Calculated properties

binary-encounter-Bethe (BEB) theory on Hartree-Fock orbitals with an ωB97M-V threshold gives gaseous Zr(vinyl)(OMe)3 (name: trimethoxo(vinyl)zirconium) (remark: not checked against measurements; Hartree-Fock's electronic state may differ from DFT's) a Maxwell-averaged electron ionisation rate coefficient ⟨σv⟩ at Te = 2 eV of 4.9e-16 m³/s, a Maxwell-averaged electron ionisation rate coefficient ⟨σv⟩ at Te = 3 eV of 3.9e-15 m³/s, a Maxwell-averaged electron ionisation rate coefficient ⟨σv⟩ at Te = 5 eV of 2.6e-14 m³/s and a Maxwell-averaged electron ionisation rate coefficient ⟨σv⟩ at Te = 10 eV of 1.4e-13 m³/s.
RPBE-D3//r2SCAN+rVV10 predicts that Ti(OtBu)4 adsorbed on α-cristobalite SiO2(101) with 4.9 single silanols per nm² (coverage 0.61 × 10¹⁴ cm⁻², molecular state) (remark: the same calculation in r2SCAN+rVV10 missed its lab check) has a ΔE_ads (negative means binding) of -1.27 eV.
scalar-relativistic r2SCAN predicts that an isolated neutral Si–Re atom pair (lowest-energy spin-unrestricted solution found) has a 2M_S at R = 0.6 Å of 1, a 2M_S at R = 0.7 Å of 1, a 2M_S at R = 0.8 Å of 1, a 2M_S at R = 0.9 Å of 1, a 2M_S at R = 1 Å of 1 and a 2M_S at R = 1.1 Å of 1.
HSE06 ΔSCF predicts that an O atom (bonded to 2 Si at 1.61 Å with an angle of 142°; 4.1 Å from the defect's centre; 3.6 Å into the amorphous SiO2 from the interface) at a Si dangling bond (backed by three O) (charge 0; spin moment 1 μB; 4.3 Å into the amorphous SiO2 from the interface) in a stack of SiO2/strained-Si0.75Ge0.25(110) (in-plane lattice constant of Si) (remark: atoms' shifts narrowly missed their lab check; one small model of the interface; the mean of any spin-split line) has a defect-induced shift in the O 1s binding energy of the same atom of 0.00 eV.
rev-vdW-DF2 gives the reaction SiI2OCH3* → SiIOCH3* + I* on Si-terminated NbSi2(10-12) a r(Si···I) of the scissile bond in the transition structure of 2.90 Å, a magnitude of the imaginary frequency at the transition state in the rigid-slab approximation of 13 cm^-1, a q_ads(TS), net Bader charge of -0.68 e and a ΔZPE‡ (forward) of -0.01 eV.
GGA-PBEsol gives H solute atom at the [1-10]-axis Σ11 symmetric tilt CSL boundary on the (113) plane of fcc Al (solute concentration at the boundary of 1 atom/0.93 nm²) (remark: the same calculation in r2SCAN missed its lab check) a minimum segregation energy over all sites, relative to an interstitial site in bulk Al (negative if bound) of -0.14 eV.
PBE0-D3(BJ)//ωB97X-D3(BJ) predicts that the gas-phase dissociative electron attachment e⁻ + Ti(OEt) → Ti⁻ + OEt (remark: not checked against measurements; a ground state's spin is unsure; a structure keeps a stray imaginary mode) has a thermochemical threshold at 0 K of 3.71 eV.
r2SCAN molecular dynamics gives the recoil ejection of Cl from the surface of initially bare Cu(110), then modified (added Cl: 2.8 per nm²) (kick along the outward normal to the Cl atom, which has 2 Cl-Cu bonds to the surface and is outermost, 0.72 nm² cell at 0 K, one trajectory after a recoil of 4.061 eV) a peak magnitude of the restoring force acting on the Cl recoil of 2.10 eV/Å, a vertical rise Δz of Cl at maximum force of 0.67 Å, a polar angle of the outgoing velocity as the Cl comes free of 3 degrees, an E_kin,∥(Cl) on clearing the surface of 0.00 eV, a kinetic energy Ek of the slab as the chlorine atom comes free of the surface of 0.10 eV and a maximum atomic displacement in the slab as the Cl atom clears the surface of 0.15 Å.
HSE06-D3//r2SCAN+rVV10 predicts that Si2Cl6 adsorbate on a fluorinated wurtzite-type ZnO(10-10) slab, 11.9 F atoms/nm² (coverage 0.75 × 10¹⁴ cm⁻², molecular state) (remark: not checked against measurements; the surface is metastable, as it has a lower form; at best metastable, as a reacted form is lower in r2SCAN+rVV10) has a ΔE_ads (negative means binding) of -0.79 eV.
GGA-PBEsol predicts that the band of the antisymmetric Si-H stretch of SiH3 bonded to O (2 modes per cell) at the reacting site after the step O-H* + SiH3(NSi2H6) → O-SiH3* + disilazane on (0001)-oriented α-Al2O3 with a hydroxylated surface (15.3 bridging OH sites/nm²) (cell covering 1.4 square nanometres) (remark: not checked against measurements; the product may have lower forms; rough, from few k-points) has an in-plane infrared intensity Ix + Iy per cell of 510 km/mol.
ωB97M-V/SMD//B3LYP-D4 gives the aqueous cleavage of the Si-O bond of SiF2-O in the ring SiF2O(SiH2O)4 (a cluster model of SiO2) by water (pure water, 3 explicit water molecules added, associative alternative to the lowest pathway identified) (remark: this method missed its lab check) a Gibbs free energy barrier at 25 °C (largest rise from the reactants or any preceding minimum) of 42.5 kJ/mol.
r2SCAN on PBEsol geometries gives titanium atoms randomly occupying tantalum lattice sites in TaC (tantalum carbide) (Fm-3m, No. 225) (2.9 defects per 100 lattice sites, i.e. 6% of the Ta sublattice) a rough proportion of the projected density of states (PDOS) at the Fermi energy due to tantalum of 79 %, a rough proportion of the projected density of states (PDOS) at the Fermi energy due to carbon of 15 % and a rough proportion of the projected density of states (PDOS) at the Fermi energy due to titanium of 6 %.
r2SCAN+rVV10 predicts that Ruddlesden-Popper Sr4Ti3O10 ((001) film clamped to the lattice of SrMoO3, space group Aea2) (remark: not checked against measurements; its symmetry isn't settled) has an average Sr bond length of 2.716 Å, a length of the shortest bond to any strontium atom of 2.460 Å, an effective CN of Sr atoms of 10.1, a largest deviation of Sr from its ideal lattice site of 0.10 Å, an average Ti bond length of 1.955 Å and a length of the shortest bond to any titanium atom of 1.891 Å.
detailed balance with unit sticking on rev-vdW-DF2 predicts that CO2 adsorbed on Mo(110) (remark: this method missed its lab check on binding energies) has a common logarithm of the desorption rate coefficient k_des in s⁻¹ at 200 °C of 0.1, a common logarithm of the desorption rate coefficient k_des in s⁻¹ at 300 °C of 3.0 and a common logarithm of the desorption rate coefficient k_des in s⁻¹ at 400 °C of 5.0.
PBE0-D3(BJ)//ωB97X-D3(BJ) predicts that gaseous MnF4 (name: manganese tetrafluoride) (remark: not checked against measurements) has an adiabatic ionization energy of 12.01 eV, an EA (vertical) of 3.75 eV, an adiabatic electron affinity of 5.04 eV and a VDE (anion) of 6.28 eV.
r2SCAN+rVV10 predicts that P42/nmc-phase ZrO2 whose cation sites are 3.12% Nb and whose anion sites are 1.56% N (relaxed lattice parameters and positions (zero stress), one Zr31NbO63N SQS, no configurational averaging) (remark: not checked against measurements) has an orientationally averaged ε∞ of 5.19.